DFT results

Crystal & Symmetry & System & Theory & Remark & ¹⁷O quadrupole coupling constant [MHz] & Spin density integrated over the atom's Voronoi cell [electrons] \\
\hline
alpha-quartz silica & - & Tc_Si defect, charge +1, spin 1, about C2 symmetry, nucleus: O with 2 Si at 1.60 to 1.62 Å, 4.1 Å from the atom with the most spin, mean of 2 alike & r2SCAN on HSE06 geometries & - & -4.99 & 0.003 \\
monoclinic hafnium oxide & P2_1/c, monoclinic & F_O–Nb_Hf complex, charge +1, spin 1/2, on the O site with 3 Hf at a mean 2.08 Å, about C1 symmetry, nucleus: O with 1 Nb at 2.08 Å and 3 Hf at 2.17 to 2.28 Å, 2.08 Å from the atom with the most spin & r2SCAN on HSE06 geometries & - & -1.60 & 0.032 \\
monoclinic zirconia & - & Al_Zr–Y_Zr complex, charge -1, spin 1/2, about C1 symmetry, nucleus: O with 1 Al at 1.89 Å, 1 Zr at 2.17 Å and 1 Y at 2.57 Å, with the most spin & r2SCAN on HSE06 geometries & this charge is never the stable one & -8.78 & 0.535 \\
magnesium oxide & - & Li_Mg–V_O complex, charge 0, spin 1/2, about C4v symmetry, nucleus: O with 6 Mg at 2.09 to 2.11 Å, 6.33 Å from the atom with the most spin, mean of 4 alike & r2SCAN on HSE06 geometries & - & -0.07 & 0.001 \\
IGZO & P2/m, monoclinic & Li_Zn–Mg_Zn complex, Ga and Zn ordered in rows, charge +1, spin 1, about Cs symmetry, nucleus: O with 1 Ga at 1.92 Å, 1 Li at 1.99 Å and 1 Zn at 2.04 Å, with the most spin, mean of 2 alike & r2SCAN on HSE06 geometries & - & -11.6 & 0.742 \\
rutile TiO2 & P42/mnm & Al on Ti's site next to interstitial H, charge -1, spin 1/2, about C1 symmetry, nucleus: O with 3 Ti at 1.88 to 2.03 Å, 2.03 Å from the atom with the most spin & r2SCAN on HSE06 geometries & - & 1.21 & 0.010 \\
ordered Hf0.5Zr0.5O2 & Pc, monoclinic & Cr_Hf defect, polar orthorhombic phase, Hf and Zr in alternate (001) planes, charge 0, spin 1, about C1 symmetry, nucleus: O with 1 Cr at 1.87 Å and 2 Zr at 2.08 to 2.21 Å, 1.87 Å from the atom with the most spin & r2SCAN on HSE06 geometries & - & -4.03 & -0.005 \\
hafnon (hafnium silicate) & - & La_Hf–La_Hf complex, charge 0, spin 1, about C1 symmetry, nucleus: O with 1 Si at 1.65 Å and 2 Hf at 2.17 to 2.29 Å, 2.26 Å from the atom with the most spin & r2SCAN on HSE06 geometries & the defect's images may have set the spin's place & 3.65 & 0.309 \\